DFT results

LaSc3Se6 (space group #44); PBEsol; volume per atom 25 Å³/atom